Simulation summary

Crystal, Symmetry, Case, Functional, Remark, Result
amorphous HfO2 with 6.7 F per nm², -, "reaction Hf(hfac)2* + 2 F* → Hf vacancy + HfF2(hfac)2(g) at a top Hf atom (originally bonded to 5 F and 1 O), 1.19 nm² cell", RPBE//r2SCAN+rVV10, "not checked against measurements; crowded by its periodic images; one patch of a glass that a learned potential made; the surface is metastable, as it has a lower form", desorption energy of the etch product 0.07 eV
amorphous Al2O3 surface at a coverage of 7.2 OH per nm², -, "surface Al atom (bonded to 5 O, and to N of the adsorbate; 1.9 Å below the adsorbate-free surface's top heavy atom) beside reacted Al(NMe2)3 (turned into C6H19AlN3 (with H from the slab, on Al and O)), surface coverage 0.90 nm⁻²", r2SCAN on r2SCAN+rVV10 geometries, "one small patch, and a learned potential made the glass; the surface is metastable, as it has a lower form; other products may be lower", "Bader charge of Al (ground state) 2.50 e; Bader charge of Al (with the core hole, counting its charge) 2.89 e"
isolated slab with 8 metal-atom layers built from bulk P21/c ZrO2 in the (110) orientation, -, "2 N substituted for 3 O, 1× per 39 Å² surface cell on each side", one-shot HSE06 on r2SCAN+rVV10 orbitals and geometries, not checked against measurements, "surface energy (mean of both faces, relative to the crystal and free NH3 and H2O at 0 K) 3.23 J/m2; energy relative to the bulk monoclinic (P21/c) phase and free NH3 and H2O at 0 K 971.7 meV per cation; energy change from the bare film (per 3 O replaced by 2 N, taking up NH3 and giving off H2O, negative if favorable) 4.472 eV; change in ionisation energy from the bare film (from the bulk band edge, mean of both faces) -0.19 eV"
aqueous cleavage of the Si-O bond of Si(SiH3)3-OH (a cluster model of silicon) by HF2⁻, -, "microsolvated by 3 extra waters, 1 mol/L etchant, associative route", B3LYP-D4/C-PCM, this method missed its lab check, Gibbs energy rise at 25 °C (between the two points that set ωB97M-V's barrier) 65.8 kJ/mol
gas-phase reaction Rh(MeCp)(chd) + NH3 → Rh(NH2)(chd) + MeCpH, -, "chd: 1,3-cyclohexadiene", CCSD(T)//PBE0-D3(BJ), not checked against measurements; the saddle lies below the separated products; the barrier from the reactants' complex may be much higher, "activation enthalpy at 298 K (one step, from separated reactants) 168.7 kJ/mol"
β-Si3N4, -, "Rh_Si, net spin moment: 0 μB for charge +1, 1 μB for charge 0", DD-r2SCAN, "such barriers missed their lab check, and real ones can be far lower", classical capture barrier from the configuration-coordinate curves (hole capture at charge 0) 0.27 eV; Marcus capture barrier (hole capture at charge 0) 0.21 eV
two-atom system of uncharged Co and Ru in free space, -, "energies in the center-of-mass system, collision at zero impact parameter, lowest state found", scalar-relativistic Hartree-Fock, not checked against measurements, distance of closest approach (at 3000 eV) 0.4255 Å
two-atom system of uncharged Na and Ca in free space, -, most stable electronic state found within the spin-unrestricted approach, scalar-relativistic Hartree-Fock, unlike r2SCAN's, net number of unpaired spins (0.45 Å apart) 3; net number of unpaired spins (0.8 Å apart) 3
low-density amorphous InGaZnO4 (4.75 g/cm³), -, "O atom (bonded to 1 In, 1 Ga and 1 Zn at 1.83 to 2.17 Å), pristine, quenched model 7", r2SCAN, such values missed their lab check; a learned potential made the glass, quadrupole coupling C_Q of ¹⁷O 3.62 MHz; field-gradient asymmetry η 0.84
the reaction CH3O* → CH3* + O* on Si-terminated TaSi2(10-12), -, -, harmonic transition-state theory on r2SCAN+rVV10//rev-vdW-DF2, the same calculation in rev-vdW-DF2 missed its lab check on barriers; a structure isn't fully relaxed; the surface itself rearranges, log10 of the forward rate constant in s⁻¹ (200 °C) 0.0; log10 of the forward rate constant in s⁻¹ (300 °C) 2.4; log10 of the forward rate constant in s⁻¹ (400 °C) 4.1
Ir(CH2CHCH2)3* → Ir(CH2CHCH2)2(CH2CCH2)* + H* step on the Si-terminated IrSi(011) slab (axes b < a < c), -, -, RPBE//rev-vdW-DF2, -, activation barrier from the adsorbed reactant 1.34 eV; energy of the transition state relative to the gas-phase reactant 0.67 eV
4H-SiC, "P63mc, No. 186", "Zn_C, 4H, C(h) site, charge state +1, 3 unpaired electrons, free-carrier scattering neglected, defect concentration 1×10²⁰ cm⁻³", HSE06 (partly with r2SCAN force constants) + T-matrix and Boltzmann transport, "the same calculation in r2SCAN missed its lab check on dopants that give free carriers; the defect's scattering is probably a little low; leaves out scattering by the defect's spin or reorientation; from a small supercell, whose images affect the defect strongly", mean phonon-defect scattering rate from the force-constant change alone (2 THz) 0.28 ns⁻¹; mean phonon-defect scattering rate from the force-constant change alone (3 THz) 1.6 ns⁻¹; mean phonon-defect scattering rate from the force-constant change alone (4 THz) 6.7 ns⁻¹; mean phonon-defect scattering rate from the force-constant change alone (6 THz) 260 ns⁻¹; mean phonon-defect scattering rate from the force-constant change alone (8 THz) 130 ns⁻¹; mean phonon-defect scattering rate from the force-constant change alone (12 THz) 110 ns⁻¹